MoTiCr2N4 (P2/m) (on the lattice of HfTiCr2N4) was studied in LDA (VWN), where its near-Fermi-level density of states (DOS, window half-width ≈ 0.2 eV) equals 0.564 states/eV per atom, its spin polarisation of the electronic states near the Fermi level equals 9.17 % and its largest atomic spin magnetic moment equals 2.067 μB.